RuNbLaKO6 [F-43m], -3% uniaxial strain parallel to [111]
functional: r2SCAN
remark: doubtful
net moment: 0.1 μB/atom

BaMn2P2O8 [P-3]
functional: PBE+U
net moment: 0.0 μB/atom